When gaseous Nb(CH3)3ClI is calculated with ωB97X-D3(BJ), the permanent dipole moment is 0.15 D.

We ran rev-vdW-DF2 on gaseous IrC8ClH12, the monomer of Ir2(cod)2Cl2 (from the crystal with space group Pbca, 8 formula units per primitive cell) and found that its total dipole moment is 4.31 D.

We ran ωB97M-V without VV10//ωB97X-D3(BJ) on gaseous Mo(CO)4(py) (name: tetracarbonyl(pyridine)molybdenum) and found that its total dipole moment is 9.42 D.